Calculated properties

Q: What does r2SCAN+rVV10 give for tetragonal (P42/nmc) ZrO2 with Ga on 9.38% of the cation sites and V on 9.38% of the cation sites (stress-free, one quasi-random Zr26Ga3V3O64 cell) (remark: not checked against measurements; the tetragonal cell is distorted, and is tetragonal only on average)?
A: The mean high-frequency relative permittivity is 5.17.